Simulation summary

Formula & Case & Method & Remark & Result \\
\hline
hydroxyl-terminated m-HfO$_{2}$($\bar{1}$11) with 2.3 terminal and 2.3 bridging OH groups per nm² & etch step *Hf + *OH + HF(g) + H2O(g) → *Hf-F + H2O(g) + H2O(g) (HF turning OH into H2O, with H2O as the proton's relay), 1.31 nm² cell & HSE06-D3(BJ)//r2SCAN+rVV10 & not checked against measurements; a better way to the gas may need less & desorption energy of the two gaseous products together 2.36 eV \\
tetragonal HfO$_{2}$ in P42/nmc with Al at 12.5% and Ti at 6.25% of the cation sites and O vacancies at 3.12% of the O sites for charge neutrality & stress-free, one quasi-random Hf26Al4Ti2O62 cell & DFT-HSE06 & the same calculation in r2SCAN+rVV10 missed its lab check; the tetragonal cell is distorted, and is tetragonal only on average & mean strain-clamped static permittivity, electronic plus ionic 26.6; smallest principal static relative permittivity, strain-clamped 19.1; intermediate principal low-frequency dielectric constant at constant strain, ionic plus electronic 27.7; maximum principal static dielectric constant, strain-clamped 33.1 \\
CoCp(CO)2 adsorbed on Ru(0001), with a full layer of H in fcc hollows & coverage 0.99 per nm², intact & rev-vdW-DF2 & not checked against measurements & adsorption energy, negative when adsorption is favourable -0.53 eV \\
gaseous HfF(NH3)⁺ & singlet, cation of: amminefluorohafnium & ωB97X-D3(BJ) & - & distance between Hf and F 1.855 angstrom; distance between Hf and N 2.304 angstrom; θ(F–Hf–N) 145 deg \\